Calculated properties

- Cs2CaCu2S4 [C2/m]: DFT-PBEsol volume 25 Å³ per atom